Computed values

Mg₂AsI in R3m, no. 160, neutral missing arsenic atom (v_As), 28-atom cell, from the pure elements by LDA (remark: doubtful) => formation enthalpy 2.60 eV
2H delafossite CuInO₂, (11-20) surface plane, 6.7 Å film by PET-MAD-S 1.6 (machine-learned potential) => surface formation energy 1.03 J m⁻²